{"compound": "polar Pca2₁ ZrO2 with cation-site Y and anion-site F fractions of 6.25% and 3.12% respectively", "system": "stress-free, one quasi-random Zr30Y2O62F2 cell, uniform polarization reversal with the polar and spacer layers swapping roles", "method": "r²SCAN+rVV10", "average displacement of the anions with respect to the cations [Å]": 0.560, "average effective charge carried by an anion during switching [e]": -1.93}
{"compound": "Si3Ge in the P-4m2 structure with 3.12% substitution of Ge by As (3.8×10²⁰ cm⁻³)", "system": "ordered alloy, periodic array of neutral dopants, at the undoped r2SCAN lattice, no spin-orbit coupling", "method": "r²SCAN", "remark": "the same calculation in HSE06 missed its lab check; the sampled k-points may miss some valleys", "E_F − E_V [eV]": 0.800, "electron conductivity effective mass [m0]": 0.427, "unscreened free-carrier plasma energy [eV]": 1.10}